crystal, case, method, remark, thermodynamic threshold (T = 0 K) [eV]
the gas-phase dissociative ionization e⁻ + PF2Br → PF2 + Br⁺ + 2 e⁻, -, CCSD(T)//ωB97X-D3(BJ), not checked against measurements, 14.61
gas-phase ion-pair formation e⁻ + Si2H5(NiPr2) → SiH3SiH2N(CH(CH3)2)CHCH3⁺ + CH3⁻ + e⁻, parent molecule: (diisopropylamino)disilane, ωB97M-V//ωB97X-D3(BJ), not checked against measurements, 8.40
"dissociative electron ionisation of an isolated Ge(SiH3)2 molecule into Ge(SiH3)⁺, neutral SiH3 and 2 outgoing electrons", -, r2SCAN-D4//ωB97X-D3(BJ), not checked against measurements, 10.07
the gas-phase ion-pair formation e⁻ + GaHMe2 → GaHMe⁺ + CH3⁻ + e⁻, -, r2SCAN-D4//ωB97X-D3(BJ), not checked against measurements, 9.65
PHF⁺ + F + 2e⁻ channel in electron ionization of gaseous PHF2, -, ωB97M-V//ωB97X-D3(BJ), not checked against measurements, 14.47
gas-phase dissociative ionization e⁻ + EtSH → C2H5⁺ + SH + 2 e⁻, parent molecule: ethanethiol, B2GP-PLYP-D3(BJ)//ωB97X-D3(BJ), not checked against measurements, 11.11
gas-phase dissociative ionization e⁻ + CF3OCF=CF2 → CF3O + C2F3⁺ + 2 e⁻, parent molecule: perfluoro(methyl vinyl ether), B2GP-PLYP-D3(BJ)//ωB97X-D3(BJ), this method's mean absolute error is over its lab check's limit; a ground state's spin is unsure, 14.67
gas-phase dissociative electron attachment e⁻ + CH2C≡CH → CHCCH⁻ + H, parent molecule: propargyl radical, PBE0-D3(BJ)//ωB97X-D3(BJ), not checked against measurements, 2.97
gas-phase ion-pair formation e⁻ + Sr(C5Me5)2 → Sr(C5Me5)⁺ + C5Me5⁻ + e⁻, -, r2SCAN-D4//ωB97X-D3(BJ), not checked against measurements, 6.59
gas-phase ion-pair formation e⁻ + SnCl2(NEt2) → SnCl(NEt2)⁺ + Cl⁻ + e⁻, -, B2GP-PLYP-D3(BJ)//ωB97X-D3(BJ), not checked against measurements, 6.30
the gas-phase dissociative ionization e⁻ + tBuNHNH2 → NHtBu⁺ (rearranged) + NH2 + 2 e⁻, parent molecule: tert-butylhydrazine, ωB97M-V//ωB97X-D3(BJ), -, 7.65
the gas-phase dissociative electron attachment e⁻ + OsOF3 → OsOF2 + F⁻, -, ωB97M-V//ωB97X-D3(BJ), not checked against measurements, 0.14
gas-phase ion-pair formation e⁻ + Ga(EtCp) → Ga⁺ + EtCp⁻ + e⁻, -, PBE0-D3(BJ)//ωB97X-D3(BJ), not checked against measurements, 7.92
dissociative electron attachment to gas-phase CrO2Br yielding O⁻ and CrOBr, -, B2GP-PLYP-D3(BJ)//ωB97X-D3(BJ), not checked against measurements; the double hybrid and the other functionals disagree; spin-contaminated, 4.37
dissociative electron attachment to gas-phase CF3CH2OCF2CHF2 producing CF3CH2OCF2⁻ and CHF2, "parent molecule: 1,1,2,2-tetrafluoroethyl 2,2,2-trifluoroethyl ether", ωB97M-V//ωB97X-D3(BJ), not checked against measurements, 2.23
the gas-phase dissociative ionization e⁻ + POCl → PCl⁺ + O + 2 e⁻, -, ωB97M-V//ωB97X-D3(BJ), not checked against measurements, 15.65
the gas-phase ion-pair formation e⁻ + SiPhF3 → SiPhF2⁺ + F⁻ + e⁻, -, B2GP-PLYP-D3(BJ)//ωB97X-D3(BJ), not checked against measurements, 10.62
non-resonant production of the Cd⁺/I⁻ ion pair by electron impact on gaseous CdI, -, CCSD(T)//ωB97X-D3(BJ), not checked against measurements, 6.88
gas-phase dissociative ionization e⁻ + SiH2(NHtBu)2 → SiH(NHtBu)2 + H⁺ + 2 e⁻, -, PBE0-D3(BJ)//ωB97X-D3(BJ), not checked against measurements, 17.39
gas-phase dissociative ionization e⁻ + Si(NsBu2) → Si + NsBu2⁺ (rearranged) + 2 e⁻, -, PBE0-D3(BJ)//ωB97X-D3(BJ), not checked against measurements, 8.29
gas-phase ion-pair formation e⁻ + TiCl3(OSiMe3) → TiCl3⁻ + OSiMe3⁺ (rearranged) + e⁻, -, B2GP-PLYP-D3(BJ)//ωB97X-D3(BJ), not checked against measurements, 9.01
gas-phase dissociative ionization e⁻ + SiMe2(OSiMe3) → SiMe2⁺ + OSiMe3 + 2 e⁻, -, PBE0-D3(BJ)//ωB97X-D3(BJ), not checked against measurements, 12.15
O⁻ + VF⁺ ion-pair channel of gas-phase VOF under electron impact, -, PBE0-D3(BJ)//ωB97X-D3(BJ), not checked against measurements, 12.27
SiBrI2⁺ + Br + 2e⁻ channel in electron ionization of gaseous SiBr2I2, -, ωB97M-V//ωB97X-D3(BJ), not checked against measurements, 10.94